| formula | system | theory | remark | ¹⁷O quadrupolar coupling constant C_Q [MHz] |
|---|---|---|---|---|
| amorphous InGaZnO4 | O atom (bonded to 2 In, 1 Ga and 1 Zn; 3.09 Å from the defect) at an O vacancy holding one H (charge +1; as H on metal; the missing O was bonded to 1 In, 1 Ga and 1 Zn; nearest metals Ga at 2.0 Å, Zn at 2.0 Å, In at 2.5 Å, Zn at 3.2 Å and In at 3.4 Å) | HSE06 on r2SCAN geometries | such values missed their lab check; a learned potential made the glass | -2.64 |